Calculated properties

GaAlNAs (space group P3m1, No. 156) by DFT-r2SCAN → DOS within ~0.2 eV of EF 0.081 states/eV per atom
HfZrTi2O8 (space group Cmm2, No. 35), +1% uniaxial strain parallel to [100] by DFT-r2SCAN → distance from Zr to its farthest first-shell neighbor 2.103 angstrom, mean transverse strain ε_trans -0.120 %
alpha-titanium nitride bromide, (001) biaxial strain, ε = -1.5% by DFT (LDA) → calculated VBM–CBM gap 0.5 eV
SnGe2 (space group C2/m, No. 12), +3% equibiaxial strain in (001), other strain components zero by MACE-MPA-0 (machine-learned potential) → E_strain 15.84 meV atom⁻¹, half-trace of the in-plane stress tensor (compression negative) 2.855 GPa
ordered Si0.25Ge0.75C (space group P-43m, No. 215) by DFT-PBEsol → a-axis lattice constant 4.512 angstrom, ρ 5.316 g/cm3, ⟨dNN⟩ 1.928 angstrom, shortest C–X distance (X in the first shell) 1.901 angstrom, distance from C to its farthest first-shell neighbor 1.972 angstrom
MoAg (space group R-3m, No. 166) by DFT-PBEsol → ρ 10.70 g/cm3, ⟨dNN⟩ 2.738 angstrom, a-axis lattice constant 2.738 angstrom, lattice constant c 14.62 angstrom, ⟨dNN⟩ (Ag site, 12-fold coordination) 2.821 angstrom
LiCdC12 (space group P6/mmm, No. 191) by DFT-r2SCAN → DOS within ~0.4 eV of EF 0.125 states/eV per atom
Ga3AlP3As (space group Cm, No. 8) by DFT-PBE → shortest P–X distance (X in the first shell) 2.369 angstrom, distance from P to its farthest first-shell neighbor 2.404 angstrom
Sr3ZrTiRuO9 (space group P3m1, No. 156), -0.8% uniaxial strain parallel to [0001] by DFT-r2SCAN → DOS within ~0.4 eV of EF 0.160 states/eV per atom, spin polarization near the Fermi level -99.15 %, largest local magnetic moment (spin contribution) 1.113 μ_B
Ru2CoPdSi8 (space group P4mm, No. 99) by DFT-r2SCAN (remark: doubtful: it includes the strain energy of another functional's geometry) → ΔEf -0.3 eV/atom
MoS2 (molybdenum disulfide), two-dimensional structure, εxx = +3%, other strain components zero, x ∥ shortest lattice vector by DFT-HSE06 → calculated minimum vertical band gap 1.968 eV
ordered Ga0.5Al0.5N (space group P3m1, No. 156), (0001) biaxial strain, ε = +0.75% by DFT-PBE → V/N 11 A^3/atom
La2TiGaO6 (space group P4/mmm), at 20 GPa by DFT-PBEsol → a-axis lattice constant 3.780 angstrom, lattice constant c 7.568 angstrom, ρ 7.545 g/cm3, ⟨dNN⟩ 2.038 angstrom, shortest Ti–X distance (X in the first shell) 1.890 angstrom, distance from Ti to its farthest first-shell neighbor 1.911 angstrom
ordered Ge0.125Si0.875 (space group P-43m, No. 215), (001) biaxial strain, ε = -2.25% by DFT-PBEsol → V/N 20 A^3/atom
Pb2Sn4S3Se3 (space group P2/m), +1.6% biaxial strain in the (001) plane by DFT-PBEsol → distance from Sn to its farthest first-shell neighbor 2.949 angstrom, lattice strain perpendicular to the (001) planes -1.723 %
NbW3S7Se (space group P3m1, No. 156), +2% uniaxial strain parallel to [1-100] by DFT-PBE → DOS within ~0.4 eV of EF 0.190 states/eV per atom
HgAgBrI (space group P3m1, No. 156), pressurized to 6 GPa by PBE+D3(BJ) → V/N 25 A^3/atom
ordered GeS0.25Se0.75 (space group Pmc21, No. 26), -3% axial strain along [100] at fixed cross-section by DFT (LDA) → hole effective mass mh* harmonically averaged over directions 0.294 m_e
HfSe2 (hafnium diselenide) (space group P63/mmc, No. 194) by PBE+D3(BJ) → G_Hill 18.95 GPa, modulus of elasticity (Hill average) 49.25 GPa, E − E_1T 175.5 meV atom⁻¹, ν (Hill average) 0.299
TiWO5 (space group Pmn21, No. 31), pressurized to 15 GPa by DFT-r2SCAN → V/N 12 A^3/atom
β′-AgCd by DFT-PBEsol → DOS within ~0.2 eV of EF 0.250 states/eV per atom, average band velocity magnitude at EF 15.33 10⁵ m/s, G_Hill 26.07 GPa, modulus of elasticity (Hill average) 71.69 GPa, stiffness matrix element C11 102.5 GPa, stiffness matrix element C12 91.92 GPa
trigonal yttrium oxysulfide by DFT-PBEsol → V/N 16 A^3/atom
Fe5MnO8 (space group F-43m, No. 216) by DFT-PBE → ΔEf -1.3 eV/atom
TlBiCl4 (space group Cmmm) by GLLB-SC → hole effective mass mh* harmonically averaged over directions 0.680 m_e